Simulation summary

## Ag3KS2 (P-3m1)
r2SCAN results
static dielectric constant: 8.9

## ZnCd2TeO6 (R3)
HSE06 results
ΔH_f: -1.19 eV per atom

## Rh6MgLa4Ge6 (Im-3m)
PET-MAD, Reuss's bound at 300 K, on a structure that the potential relaxed and DFT didn't results
Reuss bulk modulus at room temperature from a machine-learning interatomic potential: 94.9 GPa

## SnAlTe (R-3m)
r2SCAN+rVV10 results
crystal density: 4.65 g/cc
signed distance to the hull of all other phases (positive above): 45 meV/atom
cohesive energy of the solid: 3.49 eV per atom